{"formula": "a-InGaZnO4", "case": "O atom (bonded to 1 In and 3 Zn; 3.53 Å from the defect) at an O vacancy holding one H (charge -1; as H on metal; the missing O was bonded to 3 In and 1 Zn; nearest metals Zn at 1.6 Å, In at 2.0 Å, In at 2.3 Å, In at 2.5 Å and Ga at 3.6 Å)", "xc": "r2SCAN meta-GGA", "remark": "not checked against measurements; a learned potential made the glass; metals trap two of the electrons, and in HSE06 such forms are almost never as stable as charge +1; without the cell's charged background, about 0.2 eV higher per unit of positive charge; with the core hole its sign may differ", "O 1s binding energy shift in the initial-state approximation, relative to the O mean in the pristine film [eV]": -0.25, "initial-state ΔBE(O 1s) vs. the same atom without the defect [eV]": -0.14}